Calculated properties

* CeCoSb₂ (space group #129): PBEsol enthalpy of formation -0.6 eV per atom
* N₃Nb₂Ta₃V (space group #8): MACE-MPA-0 (machine-learned potential) enthalpy of formation -0.9 eV per atom
* OsTe₄W₂ (space group #2): r2SCAN+rVV10 (remark: doubtful: it includes the strain energy of another functional's geometry) enthalpy of formation -0.1 eV per atom
* Ta3Ge2 (space group P4/mbm): HSE06 (remark: doubtful: it includes the strain energy of another functional's geometry) enthalpy of formation -0.4 eV per atom
* IrTi₂V₂ (space group #139): PET-OMAD-S (machine-learned potential) enthalpy of formation -0.4 eV per atom
* MgLa2Al (space group P4/mmm): r2SCAN+D3(BJ)-ATM enthalpy of formation -0.3 eV per atom
* In₂Po₅ (space group #12): PET-MAD-S 1.6+D3(BJ) (machine-learned potential) enthalpy of formation -0.2 eV per atom
* HfTiZr8In2 (space group C2/m): WC (remark: doubtful: it includes the strain energy of another functional's geometry) enthalpy of formation -0.1 eV per atom
* RuH (space group Fm-3m): vdW-DF3-opt2 (remark: doubtful: it includes the strain energy of another functional's geometry) enthalpy of formation 0.1 eV per atom
* Ag₃Cd₂Pd₄ (space group #71): MS-PBEl (remark: doubtful: it includes the strain energy of another functional's geometry) enthalpy of formation -0.2 eV per atom
* Li6TaBiO8 (space group Fmm2): LDA (remark: doubtful: it includes the strain energy of another functional's geometry) enthalpy of formation -2.3 eV per atom
* Au₃Cu₂Pd₃ (space group #38): LDA (remark: doubtful: it includes the strain energy of another functional's geometry) enthalpy of formation -0.1 eV per atom